First-principles data

cubic B₄AsP₃ (P4̄3m, No. 215) | GFN1-xTB (tight binding) | cell volume per atom 12.3 Å3/atom
monoclinic MgRuPb₂O₆ (C2/m, No. 12), antimony at the lead position, 1-in-6 replacement | HSE06 hybrid DFT | total magnetization of the cell 7 μ_B | maximum local spin moment 1.605 μ_B
monoclinic MnSnSe₄ (C2/m, No. 12) | r2SCAN+rVV10 | lattice constant a 13.34 Å | b 3.723 Å | unit cell dimension c 6.446 Å
cubic Ni₂CuSb (Fm3̄m, No. 225), (110) surface plane, t_film = 4.2 Å | DFT (PBEsol) | surface energy 1.22 J/m2